DFT results

crystal & system & method & remark & diffusion barrier along [0 0 1] [eV] \\
\hline
polar orthorhombic hafnium(IV) oxide & Cr$_\text{i}$ diffusion, q = 0, unpaired electrons: 2 & RPA+ on r2SCAN's orbitals & If the spin changes on the way, to 4 unpaired electrons, the barrier in r2SCAN could be as low as 1.75 eV; If the spin changes on the way, to 4 unpaired electrons, the barrier in HSE06 could be as low as 1.60 eV; this method missed its lab check & 2.52 \\